DFT results

At the PBE level, monoclinic Ta3Zr2NbN3 [Cm, #8] (+1.5% isotropic strain within the (001) plane) shows a N(E) within ~0.2 eV of EF of 0.348 states/eV per atom.